r2SCAN meta-GGA predicts that PdLaAs (No. 187) has an abs(CQ) for As of 72.2 MHz and a highest nuclear quadrupole resonance frequency of arsenic of 36.1 MHz. r2SCAN meta-GGA gives TiCo2Pd (P4/mmm) a net magnetization of 0.45 μB/atom. r2SCAN meta-GGA predicts that Ni2FeS4 (Fd-3m) has an average QTAIM charge of Ni of 0.80 e, an average QTAIM charge of Fe of 1.10 e and an average QTAIM charge of S of -0.67 e. r2SCAN meta-GGA predicts that Pd4Ag2Au3 (C2/m) (remark: metallic, and in good metals electrons carry most of the heat) has a bulk modulus divided by modulus of rigidity of 3.68, a compressional wave velocity of 3.87 km s⁻¹, a speed of sound (transverse waves) of 1.73 km s⁻¹, a Debye velocity of 1.95 km s⁻¹, a ΘD of 229 K and a κph,min of 0.64 W m-1 K-1. r2SCAN meta-GGA gives Cu6TlO8I (No. 225) an interband part of Im ε(ω) at a photon energy of 0.5 eV of 17, an interband part of Im ε(ω) at a photon energy of 0.75 eV of 5.5, an interband part of Im ε(ω) at a photon energy of 1 eV of 4.9, an interband part of Im ε(ω) at a photon energy of 1.25 eV of 4.9, an interband part of Im ε(ω) at a photon energy of 1.5 eV of 7.6 and an interband part of Im ε(ω) at a photon energy of 2 eV of 7.7. r²SCAN+rVV10 shifted to the HSE06 gap gives Mg2RaSe3 (No. 71) a long-wavelength refractive index of 2.30, a high-frequency relative permittivity of 5.31, a refractive index at 589 nm of 2.42, an optical birefringence (λ → ∞) of 0.057, a double refraction for 589 nm light of 0.077 and an Abbe value of 14. r2SCAN meta-GGA predicts that MnBeCsS3 (No. 63) has an average volume per atom of 22.7 Å³ per atom. r2SCAN meta-GGA gives Ti2TaNb (F-43m) a magnitude of the Ti spin magnetic moment with spin-orbit coupling of 0.89 μ_B, a magnitude of the Nb spin magnetic moment with spin-orbit coupling of 0.27 μ_B and a total spin magnetic moment with spin-orbit coupling of 1.80 μB per formula unit. r2SCAN meta-GGA gives Fe3HfGe2 (No. 194) a worst-axis ρ0λ of 25.3 ×10⁻¹⁶ Ω m². HSE06 hybrid DFT predicts that CuY4LiO8 (No. 65) has a calculated min. direct gap of 2.43 eV and a calculated energy gap including spin-orbit interaction of 2.11 eV. r²SCAN+rVV10 shifted to the HSE06 gap gives C15H18O3S (No. 4) a refractive index at 589 nm for light polarized along b of 1.70, an index of refraction at 589 nm approximately perpendicular to the bc-plane of 1.75 and a refractive index (589 nm, 3° from c) of 1.79. r2SCAN meta-GGA predicts that Zr2Sc3 (No. 12) has an average volume per atom of 24.2 Å³ per atom. r2SCAN meta-GGA predicts that AgHf2 (No. 139) has a worst-axis ρ0λ of 24.9 ×10⁻¹⁶ Ω m². r2SCAN meta-GGA predicts that Be3Ta (No. 166) has a worst-axis ρ0λ of 22.1 ×10⁻¹⁶ Ω m². r2SCAN meta-GGA gives Nb2Ni3Ga (P63/mmc) an ε1 at 633 nm of -1.8 and an imaginary part of the dielectric constant at a wavelength of 633 nm of 30. r2SCAN meta-GGA gives RuEuGe (No. 129) a mean Eu Bader volume of 22.5 Å^3, a mean Ru Bader volume of 18.9 Å^3 and a mean Ge Bader volume of 23.0 Å^3.